DFT results

formula, system, theory, remark, height of the middle anion above the metals' mean at s = 0.3 Å [Å], height of the middle anion above the metals' mean at s = 0.61 Å [Å], height of the middle anion above the metals' mean at s = 0.92 Å [Å], height of the middle anion above the metals' mean at s = 1.22 Å [Å], height of the middle anion above the metals' mean at s = 1.52 Å [Å], height of the middle anion above the metals' mean at s = 1.8 Å [Å]
monolayer Ga₂Se₃ in the α-In₂Se₃ structure, "at -4% biaxial strain, uniform polarization reversal at fixed lattice, starting with the fourfold metal below and sixfold above, s is the path length over all atoms", r²SCAN+rVV10, not checked against measurements, 0.34, 0.31, 0.26, 0.20, 0.14, 0.07